Q: What does GGA-PBEsol give for K<sub>2</sub>HgSnSe<sub>4</sub> (space group No. 121) (at 2 GPa) (remark: without LO-TO splitting)?
A: The top optical phonon is 238 cm⁻¹.

Q: What does HSE give for YC (space group No. 63) (on the lattice of YB) (remark: without LO-TO splitting)?
A: The top optical phonon is 486 cm⁻¹.

Q: What does GGA-PBEsol give for PbGe5 (space group P3m1) (remark: without LO-TO splitting)?
A: The top optical phonon is 259 cm⁻¹.

Task: estimate the PET-MAD-S 1.6+D3(BJ) (machine-learned potential) result for BeGaAlTe4 (space group I-4) (remark: without LO-TO splitting).
Answer: top optical phonon 449 cm⁻¹

Q: What does HSE give for AgZr2Sn (space group I4/mmm) (remark: without LO-TO splitting)?
A: The top optical phonon is 200 cm⁻¹.

Task: estimate the r²SCAN result for Ba2PbSnO6 (space group C2/m) (remark: without LO-TO splitting).
Answer: top optical phonon 691 cm⁻¹

Q: What does GGA-PBEsol give for AlHfPtPd (space group No. 216) (remark: without LO-TO splitting)?
A: The top optical phonon is 236 cm⁻¹.

Q: What does BEEF-vdW give for InAl<sub>3</sub>AsBi<sub>3</sub> (space group No. 38) (remark: without LO-TO splitting)?
A: The top optical phonon is 303 cm⁻¹.

Q: What does rVV10 give for IrSnSe<sub>4</sub> (space group No. 12) (+1.6% biaxial strain in the (100) plane, other dimensions held) (remark: without LO-TO splitting)?
A: The top optical phonon is 195 cm⁻¹.

Q: What does MACE-MPA-0 (machine-learned potential) give for Cd<sub>2</sub>Zn<sub>2</sub>SSe<sub>3</sub> (space group No. 156) (remark: without LO-TO splitting)?
A: The top optical phonon is 284 cm⁻¹.

Task: estimate the SevenNet-l3i5 (machine-learned potential) result for BeAgVO<sub>4</sub> (space group No. 82) (remark: without LO-TO splitting).
Answer: top optical phonon 829 cm⁻¹

Task: estimate the r²SCAN result for In<sub>2</sub>HfN<sub>3</sub> (space group No. 164) (remark: without LO-TO splitting).
Answer: top optical phonon 428 cm⁻¹

Task: estimate the GFN1-xTB (tight binding) result for Ga<sub>4</sub>NP<sub>2</sub>As (space group No. 121) (+5.4% shear strain between [110] and [001]) (remark: without LO-TO splitting).
Answer: top optical phonon 375 cm⁻¹

Q: What does DFT-LDA give for Cu<sub>3</sub>AgCl<sub>4</sub> (space group No. 121) (remark: without LO-TO splitting)?
A: The top optical phonon is 265 cm⁻¹.

Task: estimate the CHGNet 0.3.0 (machine-learned potential) result for LiSrP (space group No. 187) (-1.2% biaxial strain in the (11-20) plane) (remark: without LO-TO splitting).
Answer: top optical phonon 376 cm⁻¹

Q: What does r²SCAN give for MgHg<sub>2</sub>Zn<sub>2</sub>Te<sub>5</sub> (space group No. 160) (remark: without LO-TO splitting)?
A: The top optical phonon is 273 cm⁻¹.